First-principles data

When Mg3VO4 (P2/c) is calculated with r²SCAN+U, the r.m.s. amplitude of vibration of magnesium parallel to the a axis at 298 K is 0.063 Å, the root-mean-square displacement of magnesium atoms along b at 298 K is 0.064 Å, the rms thermal displacement of Mg atoms parallel to c at 298 K is 0.063 Å, the r.m.s. amplitude of vibration of vanadium parallel to the a axis at 298 K is 0.053 Å, the root-mean-square displacement of vanadium atoms along b at 298 K is 0.054 Å and the rms thermal displacement of V atoms parallel to c at 298 K is 0.057 Å.